{"formula": "polar o-phase (Pca21) HfO2 containing uncompensated O vacancies at a site concentration of 1.56%", "case": "(111) film at +2% biaxial strain, Hf32O63 cell, uniform polarization reversal with oxygen crossing the cation planes, through Pbcm", "xc": "HSE06 on r²SCAN+rVV10 geometries", "remark": "not checked against measurements", "energy barrier for polarization reversal [meV per formula unit]": 209.6}
{"formula": "MgGa", "sg": "I41/a", "case": "r2SCAN structure", "xc": "HSE06 + Boltzmann transport with a constant mean free path", "remark": "not checked against measurements", "relative resistivity change in a transverse magnetic field (orbital effect, averaged over three axes, B times mean free path of 100 T nm) [%]": 3.5, "relative resistivity change in a transverse magnetic field (orbital effect, averaged over three axes, B times mean free path of 1000 T nm) [%]": 63, "orbital magnetoresistance with field parallel to current (average of three axes, B times mean free path = 100 T nm) [%]": 2.1, "orbital magnetoresistance with field parallel to current (average of three axes, B times mean free path = 1000 T nm) [%]": 29}
{"formula": "gas-phase dissociative ionization e⁻ + GaCl2(NMe2) → GaCl(NMe2)⁺ + Cl + 2 e⁻", "xc": "PBE0-D3(BJ)//ωB97X-D3(BJ)", "remark": "not checked against measurements", "thermochemical threshold Eth(0 K) [eV]": 11.54}
{"formula": "monoclinic HfO2", "sg": "P21/c", "case": "substitutional Ag impurity at the Hf site (Ag_Hf), net spin 0 μB at charge -1 and 1 μB at charge -2", "xc": "HISS", "remark": "such barriers missed their lab check, and real ones can be far lower", "ΔEb for electron capture, q = -1 (classical, from potential energy curves along the configuration coordinate) [eV]": 1.56, "Eb (Marcus), electron capture, q = -1 [eV]": 1.37}
{"formula": "MgO", "sg": "Fm-3m", "case": "substitutional Li impurity at the Mg site (Li_Mg)", "xc": "r2SCAN meta-GGA", "net atomic charge of Li from Bader analysis, defect charge state -1 [e]": 0.90}
{"formula": "surface reaction Ru(C2H5)(CO)2_ads → Ru(CO)2_ads + C2H5_ads over Ru(10-15)", "xc": "r²SCAN+rVV10//rev-vdW-DF2", "remark": "the same calculation in rev-vdW-DF2 missed its lab check", "forward activation barrier from the adsorbed reactant [eV]": 0.28}
{"formula": "OH-terminated amorphous TiO2 (4.1 OH nm⁻²)", "case": "reaction Ru(tmm)(CO)3 → Ru(tmm)(CO)2* + CO (Ru(tmm)(CO)3 = tricarbonyl(trimethylenemethane)ruthenium) at a full inhibitor layer of trimethoxy(propyl)silane (bound by Si(nPr)(OMe)3 + H* → SiC5H13O2* + CH4O; 2.0 per nm²), 1.46 nm² cell, gas at 10 Pa", "xc": "transition-state theory on HSE06-D3(BJ)//r²SCAN+rVV10", "remark": "not checked against measurements; one patch of a glass that a learned potential made; with estimated vibrations", "base-10 logarithm of the per-site net rate in s⁻¹ at 150 °C, assuming no competing reactions": -16.4, "base-10 logarithm of the per-site net rate in s⁻¹ at 250 °C, assuming no competing reactions": -13.4, "base-10 logarithm of the per-site net rate in s⁻¹ at 350 °C, assuming no competing reactions": -11.4}
{"formula": "amorphous indium zinc oxide with an atomic In:Zn ratio of 1:3", "case": "O atom (bonded to 2 In and 2 Zn; 2.71 Å from the defect) at an O vacancy holding two H (charge 0; as two H on metals; the missing O was bonded to 2 In and 2 Zn; nearest metals Zn at 1.9 Å, Zn at 2.3 Å, In at 2.4 Å, In at 2.6 Å and Zn at 2.7 Å)", "xc": "LAK on r²SCAN geometries", "remark": "such values missed their lab check; a learned potential made the glass; includes a lasting rearrangement of the glass", "¹⁷O quadrupolar coupling constant C_Q [MHz]": -3.33}
{"formula": "gas-phase dissociative ionization e⁻ + Ti(C5Me5)(OMe)3 → Ti(C5Me5)(OMe)2 + OCH3⁺ (rearranged) + 2 e⁻", "xc": "ωB97M-V//ωB97X-D3(BJ)", "remark": "not checked against measurements", "thermochemical threshold Eth(0 K) [eV]": 10.68}
{"formula": "O vacancy with added N near the amorphous Al2O3/amorphous InGaZnO4 interface", "case": "2.4 Å into the amorphous InGaZnO4 from interface 1", "xc": "r2SCAN meta-GGA", "remark": "one site in one model; includes a wider rearrangement of the stack; not checked against measurements", "E_bind of N (isolated-atom reference, positive = stable against loss of the atom), same charge +1 with and without the atom [eV]": 3.79}
{"formula": "otherwise H-covered 4H-SiC(0001) with bilayer steps", "case": "reaction CH3* + H* → CH4(g) (recombinative desorption) at two neighbouring atoms of a step's edge (C-CH3 and C-H), 2.62 nm² cell", "xc": "RPBE//r²SCAN+rVV10", "remark": "not checked against measurements; its electronic state is in doubt", "ΔEr to the adsorbed product state, prior to desorption [eV]": 2.46, "desorption energy E_des (gaseous product) [eV]": -0.08}
{"formula": "the gas-phase protolysis TaBr5 + CH3OH → Ta(CH3O)Br4 + HBr", "xc": "ωB97X-D3(BJ)", "entropy change from separated reactants to the transition state on the singlet potential energy surface at 298 K and 1 bar [J/(mol K)]": -157.0, "ΔZPVE from the separated reactants to the singlet TS [kJ/mol]": -10.1}
{"formula": "isolated system of one neutral krypton atom and one neutral palladium atom", "case": "lowest electronic state found, spin-unrestricted", "xc": "scalar-relativistic LDA", "remark": "unlike r2SCAN's", "number of unpaired electrons (nα − nβ) at r = 0.4 Å": 2}
{"formula": "thermal ALD of Mo3Si on Si-terminated Mo3Si(110) from MoH2Cp2, then Si3H8", "case": "doses: 10 Pa for 2 s then 100 Pa for 10 s, with 5 s purges", "xc": "a mean-field microkinetic model on RPBE//rev-vdW-DF2 (worse than guessing on published processes)", "remark": "this model missed its lab check; growth from the precursor alone may be false; the model has no sink for the precursor's carbon, so any that stays limits growth; no growth of Mo3Si; that may be false, as this functional puts deposition too far uphill", "net areal density of Mo atoms added per cycle at 100 °C [atoms/nm²]": 0.00, "net areal density of Si atoms added per cycle at 100 °C [atoms/nm²]": 0.00, "net areal density of Mo atoms added per cycle at 200 °C [atoms/nm²]": 0.00, "net areal density of Si atoms added per cycle at 200 °C [atoms/nm²]": 0.00}
{"formula": "reaction Mo(Cp)* → Mo* + (Cp)* on Si-terminated tetragonal MoSi2(112)", "xc": "harmonic transition-state theory on r²SCAN+rVV10//rev-vdW-DF2", "remark": "the same calculation in rev-vdW-DF2 missed its lab check on barriers; the surface itself rearranges; a much lower path may exist", "log10 of the site-normalized backward rate constant in s⁻¹ at unit coverages, 300 °C": 8.1}
{"formula": "CH2CHCH adsorbed on Mo(110) precovered with 9.1 O per nm²", "case": "1.75 nm² cell", "xc": "r²SCAN+rVV10//rev-vdW-DF2", "remark": "the same calculation in rev-vdW-DF2 missed its lab check on clean surfaces; the clean surface's cell may differ in width", "weakening of adsorption relative to the clean surface (positive if weaker) [eV]": 1.11}
{"formula": "O at the coincidence interface of Cu(111) with Ti-terminated TiN(111)", "case": "most stable interstitial site, one solute atom per 0.66 nm², matched at 4:3 surface cells, rotated by 30°, TiN strained by -2.4% and -2.4%", "xc": "r2SCAN meta-GGA", "remark": "not checked against measurements; an idealized interface, with no sites tried inside the TiN", "segregation energy with respect to the interstitial solute in bulk Cu (negative if bound) [eV]": -3.06}
{"formula": "gas-phase reaction Ga(OEt) → Ga(OH) + C2H4", "xc": "r²SCAN-D4//PBE0-D3(BJ)", "remark": "not checked against measurements", "molar enthalpy of reaction, Δ_rH_m, at 298 K [kJ/mol]": 61.0}
{"formula": "reaction TiCp(NH)* + H* → Ti(NH)* + CpH* on N/Ti-terminated TiN(100)", "xc": "harmonic transition-state theory on RPBE//rev-vdW-DF2", "remark": "only an estimate, as no saddle converged", "200 °C forward rate constant per site at unit coverages, log10(k/s⁻¹)": -12.9, "300 °C forward rate constant per site at unit coverages, log10(k/s⁻¹)": -8.1, "400 °C forward rate constant per site at unit coverages, log10(k/s⁻¹)": -4.8, "log10 of the site-normalized backward rate constant in s⁻¹ at unit coverages, 300 °C": 12.5}
{"formula": "wurtzite ZnO with Mg on 16.7% of the cation sites", "case": "(0001) film at -2% biaxial strain, one quasi-random Zn40Mg8O48 cell", "xc": "r²SCAN+rVV10", "remark": "this method missed its lab check", "high-frequency relative permittivity ε∞ perpendicular to c": 3.94, "ion-clamped dielectric constant parallel to c": 4.09}
{"formula": "pristine Rh(111)", "case": "In atom (in ClIn; bonded to Cl, and to 3 Rh of the surface) of reacted InCl3 (split into ClIn (on Rh) and 2 × Cl (on Rh)), coverage 1.01 per nm²", "xc": "PBEsol ΔSCF on r²SCAN+rVV10 geometries", "remark": "its lab check passed, but had no case like this; its calibration, in a metal, may not carry over; other products may be lower", "In 3d5/2 core-electron binding energy (CEBE) from EF on a scale anchored to one measured line [eV]": 443.88}
{"formula": "Br⁻ formation from gaseous MoBr(CO) by electron-induced ion-pair dissociation, leaving Mo(CO)⁺", "xc": "ωB97M-V//ωB97X-D3(BJ)", "remark": "not checked against measurements", "thermochemical threshold Eth(0 K) [eV]": 7.13}
{"formula": "AlN(0001) with 0.75 ML OH and 0.25 ML H2O on the top-layer Al atoms", "case": "band of the scissor of OH2 bonded to Al (the higher in wavenumber of 2 such; one mode per cell), 1.0 nm² cell", "xc": "r²SCAN+rVV10", "remark": "not checked against measurements; the slab has an unscreened polarization field; noisy force constants", "integrated IR absorption intensity per cell, polarised along the surface normal [km/mol]": 15}
{"formula": "penetration of atomic oxygen into the silicon-terminated (111) surface of C54-phase TiSi2", "case": "axes a < b < c, the most weakly bound atom of an adsorbed layer of 4.4 O atoms/nm² (3 per cell), with the others left on the surface, from its most stable site on the surface to that up to 2.15 Å deep", "xc": "rev-vdW-DF2", "remark": "not checked against measurements; the clean surface is partly reconstructed", "overall activation barrier Ea (not ZPE-corrected) [eV]": 1.44, "ZPE correction to the activation energy [eV]": -0.01, "attempt frequency ν0 (T = 300 °C) [s⁻¹]": 5.3e+12}
{"formula": "gas-phase dissociation MoCpCl(CO)3⁻ → MoCp(CO)3⁻ + Cl", "xc": "ωB97M-V//ωB97X-D3(BJ)", "remark": "not checked against measurements", "ΔE_diss(0 K) [eV]": 2.33}
{"formula": "reaction CH3I* → CH3* + I* on Ru/Si-terminated CsCl-type RuSi(110)", "xc": "r²SCAN+rVV10//rev-vdW-DF2", "remark": "the same calculation in rev-vdW-DF2 missed its lab check", "forward activation barrier from the adsorbed reactant [eV]": 0.96, "ETS relative to the gas-phase reactant [eV]": 0.01}
{"formula": "IrCl + H⁻ channel of DEA to gaseous IrHCl", "xc": "CCSD(T)//ωB97X-D3(BJ)", "remark": "not checked against measurements", "thermochemical threshold Eth(0 K) [eV]": 2.20}
{"formula": "cubic Y2O3", "sg": "Ia-3", "case": "interstitial O (O_i), charge -1, spin 1/2, about C1 symmetry, nucleus: Y with 7 O at 2.25 to 2.46 Å, 2.46 Å from the atom with the most spin", "xc": "DD-PBE0 on HSE06 geometries", "remark": "this charge is never the stable one", "site spin magnetisation (Voronoi-cell integration) [electrons]": 0.005}
{"formula": "Si(100)-p(2×2) + 1.7 HF/nm², adsorbed on the bare buckled-dimer surface", "case": "reaction HF(g) → HF(surface, split or whole), 1.18 nm² cell", "xc": "r²SCAN+rVV10", "remark": "this method missed its lab check on metals", "coverage-averaged reaction energy, 0 → this coverage [eV]": -3.14, "avg. reaction energy, initial coverage 0.8 nm⁻², final coverage as stated [eV]": -3.17}
{"formula": "wurtzite CdSe", "sg": "P63mc", "case": "Sb on Cd's site, in the growth that favours it most, with chemical potentials relative to the elements of 0 eV for Sb and -0.97 eV for Cd", "xc": "r²SCAN+rVV10 with HSE06 band edges", "remark": "not checked against measurements", "E_form at the VBM (q = +2) [eV]": -0.17, "E_form at the VBM (q = +1) [eV]": 0.01, "formation energy with the Fermi level at midgap [eV]": 0.80}
{"formula": "B19 WIr", "sg": "Pmma", "case": "(011) top surface, current in that plane and perpendicular to [100], single crystal with fully diffuse surfaces", "xc": "r²SCAN + a Boltzmann size-effect model", "remark": "not checked against measurements; its bulk resistivity comes from a calculation that missed its lab check", "ρ(295 K) of a square wire, w = h = 5 nm [μΩ-cm]": 28.2, "ρ(295 K) of a square wire, w = h = 10 nm [μΩ-cm]": 19.8, "ρ(295 K) of a square wire, w = h = 20 nm [μΩ-cm]": 15.6}
{"formula": "amorphous In-Ga-Zn oxide (In:Ga:Zn = 1:1:2)", "case": "O atom (of a hydroxyl; neighbours Ga at 1.90 Å (which has 4 O), Zn at 2.07 Å (5 O); H at 0.978 Å; 0.98 Å from the defect) at interstitial H (charge +1; as a hydroxyl; nearest metals Ga at 2.4 Å, Zn at 2.6 Å, Zn at 2.8 Å, Ga at 2.8 Å and In at 3.0 Å)", "xc": "LAK ΔSCF on r²SCAN geometries", "remark": "a learned potential made the glass; without the cell's charged background, about 0.2 eV higher per unit of positive charge", "O 1s XPS binding energy shift vs. the mean over O atoms in the defect-free film [eV]": 2.17}